When VPt<sub>4</sub>SSe<sub>9</sub> in P3m1, No. 156 is calculated with r2SCAN+D3(BJ), the density of states N(E) averaged over approximately E<sub>F</sub> ± 0.4 eV is 0.289 states/eV per atom, the spin polarisation of the electronic states near the Fermi level is 55.08 % and the largest local magnetic moment (spin contribution) is 1.650 μ_B.